Computed values

r²SCAN+rVV10 run on monoclinic (P21/c) Hf0.5Zr0.5O2 with Sc on 3.12% of cation sites and F on 1.56% of anion sites, cell and ions relaxed to zero stress, single Zr16Hf15ScO63F SQS cell finished: tr(ε^S)/3 (static, relative) = 18.3, lowest principal clamped static permittivity ε^S = 15.1, intermediate principal clamped static permittivity ε^S = 19.2, ε_max^S (static, largest principal value) = 20.7
r²SCAN ΔSCF on r²SCAN+rVV10 geometries run on distorted, bare (100) slab of cubic TaN, surface Ta atom (bonded to 5 N, and to I of the adsorbate; 0.6 Å below the adsorbate-free surface's top heavy atom; one of 4 alike) beside reacted SiI4 (split into I2Si (on Ta) and 2 × I (on Ta)), areal coverage of 0.65 per square nanometer (remark: its lab check passed, but had no case like this; the thin slab distorts; the surface is metastable, as it has a lower form; the slab is probably too thin, so it may be 0.4 eV off; other products may be lower) finished: Ta 4f7/2 CLS relative to the substrate component = -0.06 eV, Ta 4f7/2 BE shift from the substrate line (initial-state part only) = -0.13 eV, final-state contribution to the Ta 4f7/2 core-level shift relative to the substrate peak = 0.07 eV
HSE06 (partly with r²SCAN force constants) + T-matrix and Boltzmann transport run on beta-Si3N4, Zn at the Si position, charge q = 0, 2S = 2, n_def = 1×10²⁰ cm⁻³, direction-averaged (remark: the same calculation in r2SCAN missed its lab check; leaves out scattering by the defect's spin or reorientation; may not be converged in the phonon mesh; this method makes the pure crystal's conductivity far too high; the force constants are rough) finished: lattice thermal conductivity (T = 300 K, boundary mean free path Λb = 20 nm) = 15.7 W/(m K), lattice thermal conductivity (T = 300 K, boundary mean free path Λb = 100 nm) = 26.4 W/(m K), lattice thermal conductivity (T = 300 K, boundary mean free path Λb = 1000 nm) = 40.6 W/(m K)
r²SCAN+rVV10 run on short-circuited Ir(111)/Hf0.5Zr0.5O2(111)/Ir(111) capacitor with the film in the ferroelectric Pca2_1 phase, 10 cation monolayers, chemically ordered, fcc Ir epitaxially strained to the ferroelectric, atomically sharp interfaces, monodomain, P referenced to the Fm-3m fluorite phase, layers counted along P (remark: not checked against measurements) finished: local cation–anion polar displacement normal to the interface at cation plane 1 = 0.13 Å, local cation–anion polar displacement normal to the interface at cation plane 2 = 0.18 Å, local cation–anion polar displacement normal to the interface at cation plane 3 = 0.17 Å, local cation–anion polar displacement normal to the interface at cation plane 4 = 0.17 Å, local cation–anion polar displacement normal to the interface at cation plane 5 = 0.17 Å, local cation–anion polar displacement normal to the interface at cation plane 6 = 0.17 Å